Computed values

We ran DFT-r2SCAN on an In atom (with a share of the trapped electrons; neighbours O at 2.10, 2.17 and 2.22 Å; nearest metal Ga at 2.57 Å; 5.11 Å from the defect) at an O vacancy holding one H (charge -1; as H on metal; the missing O was bonded to 1 In, 1 Ga and 2 Zn; nearest metals Zn at 1.9 Å, Zn at 2.1 Å, In at 2.7 Å, Ga at 2.7 Å and Zn at 3.1 Å) in amorphous InGaZnO4 (a-InGaZnO4) (remark: a learned potential made the glass; metals trap two of the electrons, and in HSE06 such forms are almost never as stable as charge +1) and found that its Δns in the atomic sphere relative to the same atom without the defect is 0.20.
We ran r2SCAN+rVV10 on the ZrN/o-Hf0.5Zr0.5O2/ZrN stack in short circuit ((001)-oriented Pca2_1 film, Zr-terminated (111) electrodes) (8 cation planes thick, ordered alloy, rock-salt ZrN strained to fit the film, abrupt single-domain model, polarization counted from cubic fluorite, planes counted from the interface that the polarization points away from) (remark: not checked against measurements; the electrode is strained by up to 6.7%) and found that its DOS at the Fermi level in cation layer 7 is 0.13 per eV per cation and its DOS at the Fermi level in cation layer 8 is 0.32 per eV per cation.
We ran DFT-PBEsol on tetragonal (P42/nmc) HfO2 doped with 37.5 at.% Sn (cation basis) (stress-free, one quasi-random Hf20Sn12O64 cell) (remark: not checked against measurements; the tetragonal cell is distorted, and is tetragonal only on average) and found that its mean high-frequency relative permittivity is 5.08.
We ran ωB97M-V/SMD//B3LYP-D4 on the second intermediate in the aqueous cleavage of the Si-O bond of Si(OSiH3)F2-OSiH3 (a cluster model of SiO2) by F⁻ with NH4⁺ (3 further explicit waters, etchant at 1 mol/L, its parts already together, associative path; at this point: adduct) and found that its Wiberg bond index of the Si–O bond to the leaving group is 0.54, its intrinsic atomic orbital (IAO) charge on the Si center is 1.92 e and its IAO charge on the leaving O is -1.01 e.